We ran rev-vdW-DF2 on the reaction H2O* + F* → HF* + OH* on Si-terminated tetragonal WSi2(112) (remark: this method missed its lab check; the surface itself rearranges) and found that its activation barrier from reactants adsorbed at infinite separation is 0.56 eV.
When the reaction Ir(CH2CHCH2)* + O* → Ir* + CH2CH(CH2)O* on Ir(211) is calculated with r²SCAN+rVV10//rev-vdW-DF2 (remark: the same calculation in rev-vdW-DF2 missed its lab check; the saddle is only one stage's, and another may be higher; DFT didn't follow the whole path), the activation barrier from reactants adsorbed at infinite separation is 2.60 eV.
When the reaction Me-amd* + O* → CH3NC(CH3)NCH2* + OH* on Ru(0001) (Me-amd: N,N'-dimethylacetamidinate) is calculated with RPBE//rev-vdW-DF2, the activation barrier from reactants adsorbed at infinite separation is 1.41 eV.
When hydrogen abstraction from N<sub>2</sub>H<sub>4</sub>* by acac*, yielding NH<sub>2</sub>NH* and Hacac*, on Mo(111) (Hacac: acetylacetone (enol), acac: acetylacetonate) is calculated with rev-vdW-DF2 (remark: this method missed its lab check), the activation barrier from reactants adsorbed at infinite separation is 0.62 eV.
We ran optB88-vdW//rev-vdW-DF2 on the reaction RhCl(CO)2* + AlH3* → AlH3Cl* + Rh(CO)2* on Rh(111) (remark: the same calculation in rev-vdW-DF2 missed its lab check) and found that its activation barrier from reactants adsorbed at infinite separation is 0.63 eV.
When the elementary step CH<sub>3</sub>C(CH<sub>2</sub>)NC(CH<sub>3</sub>)NC(CH<sub>2</sub>)CH<sub>2</sub>* + O* → CH<sub>3</sub>C(CH)NC(CH<sub>3</sub>)NC(CH<sub>2</sub>)CH<sub>2</sub>* + OH* on Cu(111) is calculated with r²SCAN+rVV10//rev-vdW-DF2 (remark: the same calculation in rev-vdW-DF2 missed its lab check), the activation barrier from reactants adsorbed at infinite separation is 0.78 eV.
When the elementary reaction Ta(NH)Cl<sub>4</sub>* + H* → Ta(NH)Cl<sub>3</sub>* + HCl* on ε-TaN(10-11) with N termination is calculated with RPBE//rev-vdW-DF2 (remark: a bond is so stretched that an adsorbate may be little more than its pieces; the barrier may be far too high, as the path may not begin at the reactant's lowest pose; only an estimate, as no saddle converged; a reactant or product has no intact minimum), the activation barrier from reactants adsorbed at infinite separation is 2.33 eV.
When the reaction CHCHCCHC* + O* → CCHCCHC* + OH* on Ni(111) is calculated with RPBE//rev-vdW-DF2, the activation barrier from reactants adsorbed at infinite separation is 1.61 eV.
We ran RPBE//rev-vdW-DF2 on NH<sub>3</sub>(a) + I(a) → NH<sub>2</sub>(a) + HI(a) on θ-CuAl<sub>2</sub>(001) (Al-terminated) (remark: the barrier may be too low, as DFT didn't follow the whole path; a lower minimum lies just before the saddle) and found that its activation barrier from reactants adsorbed at infinite separation is 1.71 eV.
When the reaction of adsorbed NH<sub>3</sub> with adsorbed I to form adsorbed NH<sub>2</sub> and adsorbed HI on the Al-terminated (110) facet of Al<sub>3</sub>Ti is calculated with r²SCAN+rVV10//rev-vdW-DF2 (remark: the same calculation in rev-vdW-DF2 missed its lab check; a lower minimum lies just before the saddle), the activation barrier from reactants adsorbed at infinite separation is 1.58 eV.
We ran rev-vdW-DF2 on the reaction Al(N(CH3)2)2* + Ti(CH3)Cl3* → Al(N(CH3)2)2Cl* + Ti(CH3)Cl2* on Al-terminated γ-TiAl(110) (remark: this method missed its lab check; close to its periodic image, so may depend on the cell's size; a lower minimum lies just before the saddle) and found that its activation barrier from reactants adsorbed at infinite separation is 0.54 eV.
When the conversion of Mo(NH)Cl<sub>3</sub>* and H* to Mo(NH)Cl<sub>2</sub>* and HCl* on the mixed Mo–N termination of β-Mo<sub>2</sub>N(001) is calculated with rev-vdW-DF2 (remark: this method missed its lab check; the program warned about an electronic state; the saddle is mainly another motion than the bond's breaking), the activation barrier from reactants adsorbed at infinite separation is 2.72 eV.
When *Al(CH<sub>3</sub>)<sub>2</sub>Cl<sub>2</sub> + *RuCl(CO)<sub>3</sub> → *Ru(CH<sub>3</sub>)Cl(CO)<sub>3</sub> + *Al(CH<sub>3</sub>)Cl<sub>2</sub> on Al-terminated RuAl(100) is calculated with r²SCAN+rVV10//rev-vdW-DF2 (remark: the same calculation in rev-vdW-DF2 missed its lab check), the activation barrier from reactants adsorbed at infinite separation is 2.15 eV.
We ran optB88-vdW//rev-vdW-DF2 on the reaction Ti(CH3)Cl3* + Si* → Ti(CH3)Cl2* + SiCl* on Si-terminated C49-TiSi2(021) (axes a < c < b) (remark: the same calculation in rev-vdW-DF2 missed its lab check) and found that its activation barrier from reactants adsorbed at infinite separation is 0.57 eV.
We ran RPBE//rev-vdW-DF2 on the elementary step Al(CH<sub>3</sub>)<sub>2</sub>Cl<sub>2</sub>* + Rh(CO)<sub>2</sub>* → Rh(CH<sub>3</sub>)(CO)<sub>2</sub>* + Al(CH<sub>3</sub>)Cl<sub>2</sub>* on Al/Rh-terminated RhAl(110) (remark: the saddle is only one stage's, and another may be higher; DFT didn't follow the whole path; the saddle is mainly another motion than the bond's breaking) and found that its activation barrier from reactants adsorbed at infinite separation is 0.94 eV.
We ran optB88-vdW//rev-vdW-DF2 on the reaction MoOCl<sub>4</sub>* + SiI<sub>3</sub>* → MoOCl<sub>3</sub>* + SiClI<sub>3</sub>* on the Si-terminated tetragonal MoSi<sub>2</sub>(112) surface (remark: the same calculation in rev-vdW-DF2 missed its lab check; the surface itself rearranges; a much lower path may exist) and found that its activation barrier from reactants adsorbed at infinite separation is 1.54 eV.
When *HfCl<sub>4</sub> + *H → *HfCl<sub>3</sub> + *HCl over Si-terminated HfSi(210) (cell axes b < c < a) is calculated with RPBE//rev-vdW-DF2 (remark: a reactant or product has no intact minimum), the activation barrier from reactants adsorbed at infinite separation is 1.86 eV.
We ran optB88-vdW//rev-vdW-DF2 on the reaction H2* + Br* → HBr* + H* on Al/Sc-terminated Al3Sc(111) (remark: the same calculation in rev-vdW-DF2 missed its lab check) and found that its activation barrier from reactants adsorbed at infinite separation is 1.42 eV.